AlCuGaTa (Pmmm, no. 47), neutral missing tantalum atom, 32-atom host supercell, chemical potentials taken from the elemental phases / PET-OMat-S (machine-learned potential) / formation energy: 0.81 eV
AlTaTi (P6<sub>3</sub>/mmc, no. 194), (10-10)-oriented surface, film thickness 11.8 Å / DFT-PBEsol / density of states within about 0.2 eV of the Fermi level: 0.755 states/eV per atom
Ag<sub>2</sub>Al<sub>7</sub>Ca<sub>3</sub> (R-3m, no. 166) / r2SCAN+rVV10 / density of states within about 0.4 eV of the Fermi level: 0.358 states/eV per atom
Mn4ZnN3 (P63/mmc), Cd substituting for Zn, 25% Cd / DFT-HSE06 / net spin moment of the cell: 63.55 μB / largest spin moment on one atom: 3.934 μB
CoIn<sub>12</sub>Ni (I4/mmm, no. 139) / DFT-r2SCAN / formation energy: 0.03 eV/atom
Al<sub>5</sub>RhTi (P4/mmm, no. 123), neutral missing aluminum atom (12-fold site), 28-atom host supercell, chemical potentials taken from the elemental phases / DFT-HSE06 (remark: doubtful: it includes the strain energy of another functional's geometry) / formation energy: 1.75 eV
BaCoO<sub>8</sub>Te<sub>2</sub> (C2/m, no. 12), (100)-oriented surface, film thickness 12.7 Å / HISS / calculated band gap: 2.79 eV
Cl<sub>6</sub>IrMn (C2, no. 5), ultrathin sheet, number of layers: 1 / HLE17 / net magnetic moment: 0.50 μB/atom